First-principles data

[r²SCAN molecular dynamics] N/Mo(110) at a coverage of 3.6 atoms/nm², recoil ejection of MoN from the surface, kick along the outward normal to the group MoN as a whole with ligands that it shared with its neighbours, which has 10 Mo-Mo and 2 N-Mo bonds to the surface and whose Mo lies 1.08 Å below the highest atom, 0.84 nm² cell at 0 K (remark: not checked against measurements): outward kinetic energy left to the Mo once it has escaped (estimated after a recoil of 10.93 eV) = 0.01 eV, outward kinetic energy left to the Mo once it has escaped (estimated after a recoil of 11.53 eV) = 0.04 eV, outward kinetic energy left to the Mo once it has escaped (estimated after a recoil of 15.52 eV) = 4.44 eV